First-principles data

transition-state theory on HSE06-D3(BJ)//r2SCAN+rVV10 predicts that the reaction [C6H6N]* + HfCl4 → Cl* + [C6H6N]HfCl3 at a full inhibitor layer of aniline (bound by aniline + OH* → C6H6N* + H2O; 4.6 per nm²) on hydroxylated (-111) surface of monoclinic HfO2 with terminal and bridging OH coverages of 2.3 and 2.3 nm⁻², respectively (1.31 nm² cell, gas at 10 Pa) (remark: not checked against measurements; a higher saddle may lie on the way; an unconfirmed saddle; with estimated vibrations) has an Arrhenius activation energy of the reaction from the adsorbed state at 250 °C of 2.65 eV, a log10 of the first-order rate constant for reaction of the adsorbed species, in s⁻¹, at 250 °C of -14.3, a base-10 logarithm of the reverse rate coefficient in s⁻¹ at 250 °C of -12.8 and a log10 of the reaction probability per surface collision at 250 °C of -27.4. transition-state theory on r2SCAN+rVV10 gives tetrakis(dimethylamido)zirconium adsorbed on a full inhibitor layer of butanethiol (bound by BuSH + OH* → C4H9S* + H2O; 3.0 per nm²), less one molecule per cell, on hydroxylated ZrO2(-111) in the monoclinic phase, with 4.5 bridging OH/nm² (1.33 nm² cell) (remark: not checked against measurements; it binds more strongly between the inhibitors; with estimated vibrations) an Arrhenius E_des for intact molecular desorption at 250 °C of 1.45 eV, a log10 A (s⁻¹), molecular desorption, 250 °C of 25.2, a decadic logarithm of the molecular desorption rate constant in s⁻¹ at 150 °C of 7.9 and a decadic logarithm of the molecular desorption rate constant in s⁻¹ at 250 °C of 11.2. r2SCAN+rVV10 gives the reaction C6H6N* + H2 → aniline + H* at a full inhibitor layer of aniline (bound by aniline → C6H6N* + H*; 1.4 per nm²) on amorphous SiO2 after drying, with exposed, strained Si and a free OH coverage of 1.4 per nm² (1.45 nm² cell) (remark: this method missed its lab check on layers' densities and losses; one patch of a glass that a learned potential made; the slab has a lower form) a ΔE_rxn (separated reactants → adsorbed products) of 0.61 eV, an E(separated products) − E(separated reactants) of 1.20 eV, an E(separated products) − E(separated reactants), with the surface annealed of 0.95 eV and a product desorption energy of 0.58 eV. r2SCAN+rVV10 predicts that the reaction Ru(CO)3(dmbd·H)* + H2 → Ru(CO)2(dmbd·H)(H2)* + CO on amorphous WO3 with 4.1 OH per nm² (a model of tungsten's native oxide), carrying the product of O-H* + Ru(dmbd)(CO)3 → O-Ru(CO)3(dmbd·H)* (1.46 nm² cell) (remark: one patch of a glass that a learned potential made; the saddle may be that of another motion) has a Bader charge of the reacting Ru atom at the transition state of 0.96 e and a Bader charge of the reacting C atom at the transition state of 1.20 e. transition-state theory on rev-vdW-DF2//r2SCAN+rVV10 gives the reaction Ru(tmm)(CO)3 → C7H5O3Ru* + H* (by C-H scission; Ru(tmm)(CO)3 = tricarbonyl(trimethylenemethane)ruthenium) at a full inhibitor layer of butanal (bound by butanal → C4H7O* + ½ H2; 6.1 per nm²) on Co(0001) (clean surface) (1.47 nm² cell, gas at 10 Pa) (remark: not checked against measurements; a structure isn't fully relaxed; from a constrained structure, not a true saddle; the final products' energy is unknown; the inhibitors move aside, over an unknown barrier; with estimated vibrations) a log₁₀ of the net reaction rate per surface site (s⁻¹) at 150 °C, side reactions ignored of -53.2, a log₁₀ of the net reaction rate per surface site (s⁻¹) at 250 °C, side reactions ignored of -43.3 and a log₁₀ of the net reaction rate per surface site (s⁻¹) at 350 °C, side reactions ignored of -36.6. r2SCAN+rVV10 predicts that bis(ethylbenzene)molybdenum adsorbed on clean C54-TiSi2(001) surface (1.57 nm² cell) (remark: the adsorbed molecule has a nearly broken bond; the slab has a lower form) has a change in the cell's dipole moment on adsorption (positive if its positive end points outward) of 0.70 e Å, a work function change ΔΦ on adsorption of -0.83 eV, a zero-point energy (ZPE) contribution to the adsorption energy of -0.06 eV and an entropy of adsorption in the harmonic approximation at 250 °C and 1 bar of -228 J/(mol K). transition-state theory on rev-vdW-DF2//r2SCAN+rVV10 predicts that the reaction Ru(PhEt)(Et-chd) → C16H21Ru* + H* (by C-H scission; Ru(PhEt)(Et-chd) = (1-ethyl-1,4-cyclohexadiene)(ethylbenzene)ruthenium) on Cu(111) (clean surface) (1.48 nm² cell, gas at 10 Pa) (remark: this method missed its lab check on sticking probabilities; a lower path may exist; with estimated vibrations) has a log10 of the first-order rate constant for reaction of the adsorbed species, in s⁻¹, at 250 °C of 1.1. rev-vdW-DF2//r2SCAN+rVV10 gives the reaction Ru(EtCp)(NC4H4) → C11H12NRu* + H* (by C-H scission, with the H going to the surface's N; Ru(EtCp)(NC4H4) = (ethylcyclopentadienyl)(pyrrolyl)ruthenium) on TiN(100) (clean surface) (1.16 nm² cell) (remark: r2SCAN+rVV10 missed its lab check on barriers; a lower, reacted state exists; crowded by its periodic images) an activation barrier relative to the adsorbed state of 1.04 eV. transition-state theory on HSE06-D3(BJ)//r2SCAN+rVV10 predicts that the reaction Ru(dmbd)(CO)3 → RuC9H10O3* (in which the surface's O-H bond parts; Ru(dmbd)(CO)3 = tricarbonyl(2,3-dimethylbutadiene)ruthenium) on hydroxylated h-La2O3(0001) with 10.0 OH nm⁻² (1.20 nm² cell, gas at 10 Pa) (remark: r2SCAN+rVV10 missed its lab check on sticking probabilities; the slab has a lower form; the surface has many forms, and lower ones may exist) has an Arrhenius activation energy of the reaction from the adsorbed state at 250 °C of 0.67 eV, a log10 of the first-order rate constant for reaction of the adsorbed species, in s⁻¹, at 250 °C of 5.1, a base-10 logarithm of the reverse rate coefficient in s⁻¹ at 250 °C of 3.4 and a log10 of the gross forward rate per site in s⁻¹ at 250 °C, not corrected for the reverse reaction of 0.1. transition-state theory on r2SCAN+rVV10 predicts that the reaction Ru(acac)2(CO)2 → RuC12H14O6* (in which the surface's O-H bond parts; Ru(acac)2(CO)2 = bis(acetylacetonato)dicarbonylruthenium) on w-CoO(0001) with a bridging OH density of 5.7 × 10¹⁴ cm⁻² (Co native oxide model) (1.40 nm² cell, gas at 10 Pa) (remark: this method missed its lab check on sticking probabilities; a lower, reacted state exists) has an Arrhenius activation energy of the reaction from the adsorbed state at 250 °C of 0.94 eV, a log10(ν / s⁻¹) of the reaction out of the adsorbed state at 250 °C of 11.9, a log10 of the first-order rate constant for reaction of the adsorbed species, in s⁻¹, at 250 °C of 2.9, a base-10 logarithm of the reverse rate coefficient in s⁻¹ at 250 °C of 0.6 and a log10 of the gross forward rate per site in s⁻¹ at 250 °C, not corrected for the reverse reaction of -2.6. transition-state theory on optB88-vdW//r2SCAN+rVV10 gives the reaction HfCp2Me2 → C12H15Hf* + H* (by C-H scission; HfCp2Me2 = bis(cyclopentadienyl)dimethylhafnium) at a full inhibitor layer of butanal (bound by butanal → C4H7O* + ½ H2; 3.8 per nm²), less one molecule per cell, on Ru(0001) (clean surface) (1.57 nm² cell, gas at 10 Pa) (remark: not checked against measurements; an unconfirmed saddle; with estimated vibrations) an Arrhenius activation energy of the reaction from the adsorbed state at 250 °C of 0.20 eV, a log10 of the first-order rate constant for reaction of the adsorbed species, in s⁻¹, at 250 °C of 8.6, a base-10 logarithm of the reverse rate coefficient in s⁻¹ at 250 °C of 7.5 and a log10 of the reaction probability per surface collision at 250 °C of -0.3. rev-vdW-DF2//r2SCAN+rVV10 gives the reaction N-H* + Ru(tmm)(CO)3 → N-Ru(CO)3(tmm·H)* (Ru(tmm)(CO)3 = tricarbonyl(trimethylenemethane)ruthenium) on β-Si3N4(0001) slab with coverages of 6.0 nm⁻² for Si-H and 6.0 nm⁻² for NH (1.50 nm² cell) (remark: not checked against measurements) an energy of the adsorbed products relative to the separated reactants, with surface annealing of 0.35 eV. r2SCAN+rVV10 predicts that the reaction [C4H9S]* + Ru(tmm)(CO)3 → [C4H9S]Ru(tmm)(CO)2* + CO (Ru(tmm)(CO)3 = tricarbonyl(trimethylenemethane)ruthenium) at a full inhibitor layer of butanethiol (bound by BuSH → C4H9S* + ½ H2; 5.0 per nm²), less one molecule per cell, on Mo(110) + (2×1)-O(3-fold hollow) at θ = 1/2 (1.82 nm² cell) (remark: an unconfirmed saddle; the reference layer relaxed to a lower form) has a Bader charge of the reacting S atom at the transition state of -0.43 e, a Bader charge of the reacting Ru atom at the transition state of 0.85 e and a Bader charge of the reacting C atom at the transition state of 1.15 e. transition-state theory on optB88-vdW//r2SCAN+rVV10 gives the reaction [C6H5N]H* + Mo(NMe2)4 → [C6H5N]Mo(NMe2)3* + HNMe2 (Mo(NMe2)4 = tetrakis(dimethylamido)molybdenum) at a full inhibitor layer of aniline (bound by aniline → C6H6N* + ½ H2; 2.7 per nm²), less one molecule per cell, on bare W(110) (1.48 nm² cell, gas at 10 Pa) (remark: not checked against measurements; its electronic state is in doubt; with estimated vibrations) a log10 of the first-order rate constant for reaction of the adsorbed species, in s⁻¹, at 250 °C of -0.8. transition-state theory on ωB97M-V//r2SCAN+rVV10 predicts that the reaction Si-H* + Hf(OtBu)4 → Si-Hf(OtBu)3* + tBuOH (Hf(OtBu)4 = tetrakis(tert-butoxo)hafnium) on 4H-SiC(0001) slab with every top-layer silicon atom terminated by one hydrogen atom (1.56 nm² cell, gas at 10 Pa) (remark: r2SCAN+rVV10 missed its lab check on sticking probabilities; from a constrained structure, not a true saddle; on the hexagonally stacked one of this polytype's two terraces; with estimated vibrations) has an Arrhenius activation energy of the reaction from the adsorbed state at 250 °C of 2.23 eV, a log10 of the first-order rate constant for reaction of the adsorbed species, in s⁻¹, at 250 °C of -12.8 and a log10 of the reaction probability per surface collision at 250 °C of -24.1. transition-state theory on r2SCAN+rVV10 gives the reaction Ru(EtCp)* + H2 → RuH(EtCp)* + H* (with that H on an atom that held the fragment) on AlN(0001), with NH2 on three in four of the top Al atoms and NH3 on the rest, carrying the product of N-H* + Ru(EtCp)(NC4H4) → N-Ru(EtCp)* + pyrrole (1.00 nm² cell, gas at 10 Pa) (remark: not checked against measurements; the polar slab has an unscreened field; the precursor's own reaction is doubtful) an Arrhenius activation energy of the reaction from the adsorbed state at 250 °C of 0.85 eV, a log10(ν / s⁻¹) of the reaction out of the adsorbed state at 250 °C of 10.2, a log10 of the first-order rate constant for reaction of the adsorbed species, in s⁻¹, at 250 °C of 2.0, a base-10 logarithm of the reverse rate coefficient in s⁻¹ at 250 °C of 5.4 and a log10 of the gross forward rate per site in s⁻¹ at 250 °C, not corrected for the reverse reaction of -5.5. optB88-vdW//r2SCAN+rVV10 gives H2 adsorbed on a full inhibitor layer of butyl(dimethylamino)dimethylsilane (bound by SiMe2(nBu)(NMe2) + H* → SiC6H15* + C2H7N; 2.7 per nm²) on OH-terminated amorphous Al2O3 (7.2 OH nm⁻²) (1.11 nm² cell) (remark: r2SCAN+rVV10 missed its lab check on layers' densities and losses; one patch of a glass that a learned potential made; the slab has a lower form) an adsorption energy for molecular (undissociated) adsorption, negative if favourable of -0.09 eV. rev-vdW-DF2//r2SCAN+rVV10 gives the reaction O-H* + HfCl4 → O-HfCl3* + HCl at a full inhibitor layer of butanethiol (bound by BuSH + OH* → C4H9S* + H2O; 5.5 per nm²), less one molecule per cell, on hydroxylated wurtzite ZnO(0001) (5.6 bridging OH/nm²) (1.44 nm² cell) (remark: not checked against measurements; from a constrained structure, not a true saddle; the polar slab has an unscreened field; the top may be a constrained point on the way into the layer) a TS energy relative to separated reactants of 0.15 eV and an inhibitor-induced shift in transition-state energy (inhibited minus uninhibited surface, each at its best site) of 2.55 eV.